DFT results

| compound | space group | functional | result |
|---|---|---|---|
| Al₄AgYGe₂ | No. 166 | DFT (r2SCAN) | interband ε_2 at 3 eV 18; interband ε_2 at 5 eV 7.9 |
| Ca₂Ba₂Sb₂O | No. 139 | r2SCAN+rVV10 | average volume of barium atoms by Bader partitioning 29.8 Å^3; average volume of calcium atoms by Bader partitioning 14.0 Å^3; average volume of antimony atoms by Bader partitioning 52.5 Å^3; average volume of oxygen atoms by Bader partitioning 17.4 Å^3 |
| BiCaO₃ | No. 14 | r2SCAN shifted to the HSE06 gap | n(589 nm, E ⊥ ab) 2.89; refractive index n_a at 589 nm 3.06; refractive index n_b at 589 nm 3.15 |
| VCrCa₂O₆ | No. 14 | r2SCAN+U | cell volume per atom 10.6 Å³ per atom |
| C13H10Cl2N2PdS | P-1 | r2SCAN+rVV10 | Pd–C nearest-neighbor distance 1.98 Å; Pd–Cl nearest-neighbor distance 2.31 Å |
| Al₃Mg₄ | No. 176 | DFT (r2SCAN) | interband ε_2 at 3 eV 4.9; interband ε_2 at 5 eV 1.0 |
| K2HgZn2Se4 | C2/m | r2SCAN+rVV10 | K 3p electron count per atom (filled states) 6.0; VBM-referenced center of mass of the occupied K 3p partial DOS -14.21 eV; Hg 5d electron count per atom (filled states) 10; VBM-referenced center of mass of the occupied Hg 5d partial DOS -6.81 eV; Zn 3d electron count per atom (filled states) 10; VBM-referenced center of mass of the occupied Zn 3d partial DOS -6.96 eV |
| YCoRu | Imma | DFT (r2SCAN) | elastic modulus c11 202 GPa; elastic modulus c12 86.3 GPa; elastic modulus c13 134 GPa; elastic modulus c22 180 GPa; elastic modulus c23 105 GPa; elastic modulus c33 182 GPa |
| W₂H₃P₄O₁₆ | No. 1 | r2SCAN+U | Curie temperature (Tc) 9.8 K; mean-field ordering temperature 15 K; Curie–Weiss θ 15 K; bandwidth of spin-wave excitations 11 meV; magnon stiffness constant D 20 meV Å²; exchange stiffness parameter 0.08 pJ/m |
| C₅H₆N₃Br | No. 2 | r2SCAN+rVV10 | B/G ratio 2.52; compressional wave velocity 2.92 km s⁻¹; transverse sound velocity 1.49 km s⁻¹; mean sound velocity v_m 1.67 km s⁻¹; θ_D 225 K; minimum lattice thermal conductivity κ_min 0.67 W/(m·K) |
| Sr2InOsO6 | P21/c | DFT (r2SCAN) | elastic modulus c11 246 GPa; elastic modulus c12 131 GPa; elastic modulus c13 123 GPa; elastic modulus c22 243 GPa; elastic modulus c23 103 GPa; elastic modulus c33 269 GPa |
| Ca₂BaF₈ | No. 12 | DFT (r2SCAN) | electron effective mass m_e* at 5° from the (001) normal 17 m_e |
| pyrite-type rhodium ditelluride | - | DFT (r2SCAN) | V_zz at the Rh nucleus -2.69 ×10²¹ V/m²; EFG asymmetry parameter η at the Rh site 0.00; V_zz at the Te nucleus 17.1 ×10²¹ V/m²; EFG asymmetry parameter η at the Te site 0.00 |
| Rh₂LaSrO₆ | No. 31 | DFT (r2SCAN) | density of states at the Fermi level 0.39 per eV per atom |
| CaNaSb | No. 189 | r2SCAN+rVV10 | average volume of sodium atoms by Bader partitioning 9.7 Å^3; average volume of calcium atoms by Bader partitioning 17.0 Å^3; average volume of antimony atoms by Bader partitioning 58.8 Å^3 |
| Rb3CaGe2Cl9 | P-3m1 | hybrid DFT (HSE06) | calculated E_g 3.26 eV |
| Sn₄PtNi₂ | No. 166 | DFT (r2SCAN) | bulk modulus B_0 116 GPa |
| Cs3SbS4·H2O | P21/c | r2SCAN+rVV10 | average volume of cesium atoms by Bader partitioning 38.1 Å^3; average volume of antimony atoms by Bader partitioning 18.7 Å^3; average volume of oxygen atoms by Bader partitioning 20.2 Å^3; average volume of hydrogen atoms by Bader partitioning 2.2 Å^3; average volume of sulfur atoms by Bader partitioning 36.9 Å^3 |
| C₂₄H₃₂Cl₁₂N₆O₂Pd₃ | No. 2 | r2SCAN+rVV10 | ΔE_f -0.34 eV/atom |
| hexagonal NiTlF₃ | No. 194 | hybrid DFT (HSE06) | max. abs. magnetic moment per Ni atom (within atomic spheres) 1.76 μB |
| selenium disulphide (SeS₂) | No. 5 | DFT (r2SCAN) | r2SCAN E_g w/o SOC 1.71 eV |
| Ac₂YHoO₆ | No. 14 | r2SCAN shifted to the HSE06 gap | n(589 nm, E ⊥ ab) 2.00; refractive index n_b at 589 nm 2.02; refractive index n_a at 589 nm 2.03 |
| PdSrGe | No. 198 | DFT (r2SCAN) | mean atoms-in-molecules (AIM) charge on Sr 1.39 e; mean atoms-in-molecules (AIM) charge on Pd -1.00 e; mean atoms-in-molecules (AIM) charge on Ge -0.39 e |
| Na3RaAs2 | Immm | r2SCAN+rVV10 shifted to the HSE06 gap | refractive index in the long-wavelength limit 2.82; ε_inf 7.94; refractive index at 589 nm 3.35; double refraction at long wavelengths 0.182; birefringence at 589 nm 0.618; energy at which direct absorption first reaches 1 per micrometre 1.39 eV |